Calculated properties

compound  space group  system  theory  result
tetragonal ordered Ca$_{4}$Sn$_{0.5}$Ge$_{0.5}$P  #139  at 3 GPa  HSEsol  lowest optical-branch frequency at the BZ center (negative for an imaginary mode) 78.64 1/cm
cubic Hf1 Ni3  #221  -  r²SCAN  density 11.67 g/cm3; mean nearest-neighbor separation 2.613 Å; lattice constant a 3.695 Å; mean distance d$_{avg}$ of the 12 nearest atoms from the Ni site 2.613 Å